| Formula | Space group | Method | Remark | Result | expt. |
|---|---|---|---|---|---|
| AgCrO(SO4) | C2/c | r²SCAN+U | - | cell volume per atom 12 Å^3/atom | - |
| MnMgLiTe3 | Cm | r²SCAN | - | cell volume per atom 32 Å^3/atom | - |
| Ag2RbSbTe4 | I-42m | r²SCAN+rVV10 | - | cell volume per atom 35 Å^3/atom | - |
| Ge3N4 | I-43d | r²SCAN | - | calculated density 5.77 g/cm^3; decomposition energy ΔEd (compound minus competing phases) 58 meV per atom; cohesive energy (E_coh) 4.50 eV/atom | Ge3N4 (rhombohedral, R-3): density = 5.25 g/cm³ (pycnometry) |
| IrMnBaO6 | P-31c | r²SCAN+U | - | net magnetic moment μ 0.0 μ_B/atom | - |
| FeMg4O5 | R-3m | r²SCAN+U | the magnetic order is undecided | largest atomic magnetic moment 3.49 μB; saturation magnetization 0.49 T; energy gain of the FM state over the most stable alternative spin configuration 0.0 meV per magnetic atom | - |
| Co4Y3B4N3 | I4/mmm | PBE | - | net magnetic moment μ 0.0 μ_B/atom | - |
| MnKCl3 | Imma | r²SCAN+rVV10 | - | cell volume per atom 24 Å^3/atom | - |
| EuH4B2O2 | P1 | r²SCAN+U, with Eu²⁺ and U = 5 eV | - | lowest empty 4f level in r2SCAN+U 11.8 eV; position of the highest occupied 4f level (r2SCAN+U) 1.3 eV | - |
| SrCO3 | P212121 | HSE06 | - | calculated E_gap 6.9 eV | - |
| MoTiSr2O6 | I4/m | r²SCAN+U | - | formation energy from the elements -3.0 eV/atom | - |
| Mn7O8(AsO4) | F-43m | r²SCAN | - | largest atomic magnetic moment 4.27 μB; saturation magnetization 1.61 T; Fermi-level spin polarization magnitude 100 %; energy gain of the FM state over the most stable alternative spin configuration 12 meV per magnetic atom | - |